Task: estimate the result of a mean-field microkinetic model on RPBE//rev-vdW-DF2 (worse than guessing on published processes) for thermal ALD of CuAl2 on Al-terminated θ-CuAl2(001) from Cu(hfac)(vtms), then Al(N(CH3)2)3, then H2 (doses: 10 Pa for 2 s then 100 Pa for 10 s then 100 Pa for 10 s, with 5 s purges, hfac: hexafluoroacetylacetonate, vtms: vinyltrimethylsilane, SiC5H12) (remark: this model missed its lab check; the model has no sink for the precursor's carbon, so any that stays limits growth; saturation is unsure, as dense layers rebuild the surface; no growth of CuAl2, with solid C favoured; that may be false, as this functional puts deposition too far uphill).
Answer: net Al growth per cycle at 200 °C -0.011 atoms/nm²

Q: What does a mean-field microkinetic model on optB88-vdW//rev-vdW-DF2 (worse than guessing on published processes) give for thermal ALD of RuAl on Al/Ru-terminated RuAl(110) from Ru(C6H6)(chd), then Al(C2H5)3 (doses: 10 Pa for 2 s then 100 Pa for 10 s, with 5 s purges, chd: 1,3-cyclohexadiene) (remark: this model missed its lab check; the model has no sink for the precursor's carbon, so any that stays limits growth; no growth of RuAl, with solid C favoured; that may be false, as this functional puts deposition too far uphill)?
A: The net Al growth per cycle at 100 °C is 0.11 atoms/nm², the net Ru growth per cycle at 100 °C is 0.00 atoms/nm², the net Al growth per cycle at 200 °C is 0.00 atoms/nm², the net Ru growth per cycle at 200 °C is 0.00 atoms/nm², the net Al growth per cycle at 300 °C is 0.00 atoms/nm² and the net Ru growth per cycle at 300 °C is 0.00 atoms/nm².